Q: What does MS-B86bl give for CdCu3 (Pm-3m, #221) (remark: doubtful)?
A: The mean Fermi velocity is 11.15 10⁵ m/s.

Q: What does BEEF-vdW give for AlNb2Sc (P4/mmm, #123) (remark: doubtful)?
A: The mean Fermi velocity is 2.543 10⁵ m/s.

Q: What does SCAN give for PtSi2 (Fm-3m, #225) (remark: doubtful)?
A: The mean Fermi velocity is 7.570 10⁵ m/s.

Task: estimate the MS-PBEl result for AlGaInSc (Pmmm, #47) (remark: doubtful).
Answer: mean Fermi velocity 6.133 10⁵ m/s

Q: What does HSE give for SnCd2Mg (P4/mmm, #123) (remark: doubtful)?
A: The mean Fermi velocity is 13.14 10⁵ m/s.

Q: What does BLYP give for IrPt3 (Pm-3m) (on the lattice of IrRh3) (remark: doubtful)?
A: The mean Fermi velocity is 3.947 10⁵ m/s.

Q: What does N12 give for CuAu I (uniaxial ε_[001] = -2.4%, ε_⊥ = 0) (remark: doubtful)?
A: The mean Fermi velocity is 9.892 10⁵ m/s.

Task: estimate the LDA+SOC result for L12 Ni3Ge (-4.5% biaxial strain parallel to (111), zero out-of-plane strain).
Answer: mean Fermi velocity 1.590 10⁵ m/s

Task: estimate the vdW-DF3-opt2 result for SnAu (I4/mmm, #139) (remark: doubtful).
Answer: mean Fermi velocity 11.11 10⁵ m/s

Task: estimate the r²SCAN result for AlNb (Fd-3m, #227) (in the WAl lattice) (remark: doubtful).
Answer: mean Fermi velocity 4.533 10⁵ m/s

Q: What does GGA-PBEsol give for CoRhRu2 (P2/m, #10)?
A: The mean Fermi velocity is 4.471 10⁵ m/s, the shear modulus (Hill average) is 196.3 GPa, the Young's modulus (Hill average) is 487.4 GPa, the Drude plasma energy (mean over directions) is 8.274 eV, the resistivity times mean free path, ρλ (mean over directions) is 4.225 10⁻¹⁶ Ω m² and the Poisson's ratio (Hill average) is 0.242.

Task: estimate the LAK result for L12 Pt3V (uniaxial ε_[111] = +2%, ε_⊥ = 0) (remark: doubtful).
Answer: mean Fermi velocity 3.117 10⁵ m/s

Task: estimate the SCAN result for RhSn (P63/mmc) (remark: doubtful).
Answer: mean Fermi velocity 8.092 10⁵ m/s

Q: What does optB88-vdW give for GaAgCa2 (P4/mmm, #123) (remark: doubtful)?
A: The mean Fermi velocity is 5.267 10⁵ m/s.

Q: What does vdW-DF-C09 give for 1T-platinum ditelluride (remark: doubtful)?
A: The mean Fermi velocity is 5.536 10⁵ m/s.

Task: estimate the r²SCAN result for Sn2Ni (Fm-3m, #225) (remark: doubtful).
Answer: mean Fermi velocity 9.038 10⁵ m/s